crystal; symmetry; system; theory; remark; result
hafnium(IV) silicate; I41/amd; substitutional iron impurity at the hafnium site, charge -1, spin 5/2, about D2d symmetry, nucleus: O with 1 Si at 1.61 Å, 1 Hf at 2.06 Å and 1 Fe at 2.32 Å, 2.32 Å from the atom with the most spin, mean of 4 alike; DFT-HSE06; -; "¹⁷O A_iso -6.29 MHz; electron–nuclear dipolar coupling constant T for ¹⁷O (A∥ = A_iso + 2T) -2.65 MHz; oxygen-17 quadrupole coupling constant (QCC) -2.91 MHz; η 0.78; Voronoi spin population of the atom 0.061 electrons; integrated s spin density inside the atomic PAW sphere 0.004 electrons"
solid ZrF4; C2/c; etch reaction ZrF4(s) + H2O(g) → ZrF3(OH)(g) + HF(g); ωB97M-V//r2SCAN+rVV10; only r2SCAN+rVV10 has a lab check's verdict; overall reaction energy per atom removed 3.10 eV
initially bare monoclinic HfO2(-111), then modified (O replaced by S: 5.3 per nm²); -; recoil ejection of HfS3 from the surface, kick along the outward normal to the group HfS3 as a whole with ligands that it shared with its neighbours, which has 3 Hf-O and 5 S-Hf bonds to the surface and whose Hf lies 1.44 Å below the highest atom, 1.31 nm² cell at 0 K, one trajectory after a recoil of 17.5 eV, the departing fragment being the kicked atoms with any ligands that hung on them, less any that have broken away; r2SCAN molecular dynamics; -; "kinetic energy of the departing fragment along the surface normal at t = 176.72 fs 1.72 eV; kinetic energy of the departing fragment along the surface normal at t = 194.71 fs 1.79 eV; kinetic energy of the departing fragment along the surface normal at t = 223.99 fs 1.54 eV; kinetic energy of the departing fragment along the surface normal at t = 271.9 fs 1.36 eV"
bixbyite diindium trioxide; Ia-3; complex of a substitutional germanium impurity at the indium site and a substitutional silicon impurity at the indium site, charge +2, C1 symmetry, local vibrational mode: the 3rd highest of 5 found about its light atoms; DFT-r2SCAN; its lab check passed, but had no case like this; "²⁸Si→³⁰Si isotope shift of the harmonic frequency for the defect's Si atom -11.0 cm-1; harmonic isotopic shift on replacing ¹⁶O with ¹⁸O at a site 1.70 Å from the defect's Si -8.2 cm-1"
a-Ga-Zn-O (cation ratio Ga:Zn = 5:1); -; Ga atom (bonded to 5 O at 1.84 to 2.00 Å), sample 8, generated by quenching, no defect introduced; DFT-r2SCAN; "such values missed their lab check; a learned potential made the glass; the sign means little, as η is near 1"; "C_Q(⁷¹Ga) -9.2 MHz; quadrupole asymmetry parameter η 0.94"
3C-carborundum; -; substitutional nickel impurity at the silicon site, 3C polytype, charge +1, spin 1/2, about C3v symmetry, nucleus: Si with 4 C at 1.87 to 1.89 Å, 3.13 Å from the atom with the most spin, mean of 3 alike; DFT-HSE06; the isotropic part lacks core polarization; "²⁹Si isotropic hyperfine coupling constant -13.1 MHz; A_dip(²⁹Si) (A∥ = A_iso + 2A_dip) -2.04 MHz"
amorphous ZrSiO4; -; reaction Si-O + NH3 → Si-NH2 + H-O of one molecule with one Si-O bond, at one 1.64 Å bond picked for a low transition state, with the attacked Si bonded to 4 O, and the leaving O to 1 Si and 2 Zr at angles of 100° and 137° to the bond, at the transition state; r2SCAN+rVV10; "a learned potential made the glass; other bonds change too"; "net atomic charge on the attacked Si (Bader) 3.20 e; AIM charge on the departing oxygen atom -1.28 e; AIM charge on the nitrogen atom from the reactant molecule -1.58 e; net atomic charge of the transferred H from Bader analysis 0.58 e"
a-In-Ga-O (cation ratio In:Ga = 1:5); -; "O atom (bonded to 3 Ga; 3.87 Å from the defect) at interstitial H (charge +1; as a hydroxyl; nearest metals Ga at 2.5 Å, Ga at 2.6 Å, In at 2.7 Å, Ga at 3.2 Å and Ga at 3.4 Å)"; DFT-r2SCAN; "not checked against measurements; a learned potential made the glass; includes a lasting rearrangement of the glass; without the cell's charged background, about 0.2 eV higher per unit of positive charge; with the core hole its sign may differ"; "O 1s XPS binding energy shift (initial-state approximation) referenced to the mean of all O sites in the defect-free film 0.32 eV; initial-state O 1s core-level binding energy shift relative to the same atom in the defect-free structure 0.04 eV"
Hf on Si's site near the interface of orthorhombic Hf0.5Zr0.5O2(100) on amorphous SiO2; -; 2.1 Å into the amorphous SiO2 from interface 2, at a site bonded to 4 O; DFT-HSE06; "one site in one model; its depth differs with its charge; this method missed its lab check"; one third of the trace of the 17O hyperfine tensor A, atom with the most spin, charge state +4 -41.1 MHz
Cu(100)-supported Mn6 cluster; -; lowest-energy structure lying parallel to the surface; r2SCAN+rVV10; -; "shortest Mn-Mn distance in the cluster 2.60 Å; distance to the nearest surface Cu atom 2.48 Å; net atomic charge summed over the cluster, Bader method 2.20 e; Hirshfeld net spin population N↑ − N↓ of the cluster 9.7 μ_B; cluster–substrate binding energy excluding the relaxation of the detached cluster (positive = bound) 13.16 eV"
the reaction CoH(PF3)4* → CoH(PF3)3* + PF3* on Si-terminated CoSi2(111) precovered with 6.1 Co per nm²; -; 1.49 nm² cell; harmonic transition-state theory on optB88-vdW//rev-vdW-DF2; "the same calculation in rev-vdW-DF2 missed its lab check on clean surfaces' barriers; an adsorbed state may be short-lived; the program warned about an electronic state; no saddle, as the path falls straight to the products; may be too fast, as any rise to the separated fragments isn't counted; further bonds break past the saddle"; "200 °C forward rate constant, log10(k/s⁻¹) 9.4; 300 °C forward rate constant, log10(k/s⁻¹) 9.6; 400 °C forward rate constant, log10(k/s⁻¹) 9.7"
niobium cluster (n = 4) on a bare GaN(10-10) substrate; -; lowest-energy structure found, unreacted with the surface; r2SCAN+rVV10; "this method missed its lab check; the intact adatom is only metastable; the flat form isn't level"; "binding energy per atom relative to isolated adatoms (positive = bound) 0.50 eV; E_(N−1) + E1 − EN (adsorbed clusters and isolated adatom) 0.97 eV"
HfZrO4; Pc; Y on Hf's site, polar orthorhombic phase, Hf and Zr in alternate (001) planes, charge +1, spin 1, about C1 symmetry, nucleus: Zr with 7 O at 2.06 to 2.24 Å, 4.21 Å from the atom with the most spin; DD-PBE0 on HSE06 geometries; "a lower, rearranged state exists; the defect's images may have set the spin's place; the isotropic part lacks core polarization"; ⁹¹Zr anisotropic hyperfine coupling constant b (A∥ = a + 2b) -0.27 MHz
elemental ruthenium; P63/mmc; pair of substitutional tantalum (replacing ruthenium) and interstitial nitrogen atoms, periodic simulation cell of 96 sites; DFT-r2SCAN; not checked against measurements; binding energy of the lowest-energy configuration found (positive = attractive) 0.586 eV
bare Al(111); -; ordered monolayer of the thiol C10H5F17S (R-SH → RS* + ½ H2, R = 1H,1H,2H,2H-perfluorodecyl), 2.42 molecules per nm², 1 per cell; rev-vdW-DF2; not checked against measurements; work function of the unfunctionalized surface 4.27 eV
carbon; Fd-3m; silicon–vacancy pair, charge 0, spin 1, about D3d symmetry, nucleus: C with 4 C at 1.53 to 1.55 Å, 2.46 Å from the atom with the most spin, mean of 12 alike; r2SCAN on HSE06 geometries; -; Voronoi spin population of the atom 0.019 electrons
beta-trisilicon tetranitride; -; substitutional osmium impurity at the silicon site, charge +2, spin 1, about Cs symmetry, nucleus: Si with 4 N at 1.70 to 1.78 Å, 2.96 Å from the atom with the most spin; DFT-HSE06; "the ground state is unsure; the isotropic part lacks core polarization"; "²⁹Si A-tensor principal component of least magnitude -12.3 MHz; intermediate-magnitude principal value of the ²⁹Si hyperfine tensor -12.6 MHz; largest-magnitude principal value of the ²⁹Si hyperfine tensor -16.6 MHz"
gas-phase formation of InCl3 and HF from InCl2F and HCl by protonolysis; -; -; PBE0-D3(BJ)//ωB97X-D3(BJ); -; ΔrH(298 K) -58.8 kJ mol⁻¹
gas-phase reaction between SiCl(CH3)3 and OH yielding SiCl(CH2)(CH3)2 and H2O by abstraction; -; -; transition-state theory with Eckart tunneling on ωB97M-V//ωB97X-D3(BJ); -; "base-10 logarithm of the high-pressure-limit probability of reaction per collision at 100 °C -3.6; base-10 logarithm of the high-pressure-limit probability of reaction per collision at 200 °C -3.6; base-10 logarithm of the high-pressure-limit probability of reaction per collision at 300 °C -3.5; base-10 logarithm of the high-pressure-limit probability of reaction per collision at 400 °C -3.5"
osmium monosilicide; Pm-3m; freestanding 2.29-nm-thick (110)-oriented thin film, at 300 K, for charge transport in the [1-10] direction in a slab of 11 atomic planes; PBEsol on rescaled r2SCAN geometries; not checked against measurements; "width-normalized ballistic conductance at ΔEF = -0.2 eV 16.6 G₀/nm; width-normalized ballistic conductance at ΔEF = -0.1 eV 15.0 G₀/nm; width-normalized ballistic conductance at ΔEF = +0.1 eV 11.1 G₀/nm; width-normalized ballistic conductance at ΔEF = +0.2 eV 11.5 G₀/nm"
gas-phase dissociation Fe(dmbd)(CO)3⁻ (rearranged) → Fe(CO)3⁻ + dmbd; -; dmbd: 2,3-dimethylbutadiene; ωB97M-V//ωB97X-D3(BJ); "not checked against measurements; the double hybrid and the other functionals disagree; a ground state's spin is unsure"; dissociation energy at 0 K 1.56 eV
amorphous In-Ga-Zn-O (In:Ga:Zn = 1:1:4); -; "In atom (neighbours O at 2.03 and 2.05 Å; H at 2.30 Å; nearest metal Zn at 3.17 Å; 2.3 Å from the defect) with the most spin in its sphere at an O vacancy holding one H (charge 0; as H on metal; the missing O was bonded to 1 In and 2 Zn; nearest metals Zn at 1.8 Å, Zn at 1.9 Å, In at 2.5 Å, Zn at 2.8 Å and In at 3.0 Å)"; DFT-r2SCAN; "a learned potential made the glass; this form is never the stable one in HSE06"; "local s spin magnetization inside the PAW sphere 0.187 electrons; α minus β p-electron population in the atom's PAW sphere 0.094 electrons; net spin of d character in the atom's projector augmented-wave sphere -0.002 electrons"
Fe solute at the Σ5(210)[001] STGB in bcc Mo; -; solute concentration at the boundary of 1 atom/0.89 nm²; DFT-PBEsol; the same calculation in r2SCAN missed its lab check; energy change on moving the solute from a substitutional site in bulk Mo to the most stable segregation site -1.22 eV
the reaction Al(CH3)3I* → Al(CH3)3* + I* on Al/Cu-terminated θ-CuAl2(101); -; -; rev-vdW-DF2; "this method missed its lab check; only an estimate, as no saddle converged"; ETS − EIS, with the adsorbed reactant as initial state 0.10 eV